First-principles data

An O atom (bonded to 1 In, 1 Ga and 2 Zn; to 1 Ga and 2 Zn without the defect; 2.64 Å from the defect) at an O vacancy holding two H (charge 0; as two H on metals; the missing O was bonded to 3 Ga; nearest metals Ga at 1.6 Å, Ga at 2.1 Å, Ga at 2.8 Å, Ga at 2.9 Å and Zn at 3.3 Å) in a-InGaZnO4 model prepared by cooling at 3 K/ps was studied in DFT (r2SCAN) (remark: not checked against measurements; a learned potential made the glass; includes a lasting rearrangement of the glass; with the core hole its sign may differ), where its O 1s BE shift (initial state only) vs. mean O BE of the defect-free film equals -0.23 eV and its initial-state oxygen 1s core-electron binding energy minus that of the same atom without the defect equals 0.04 eV.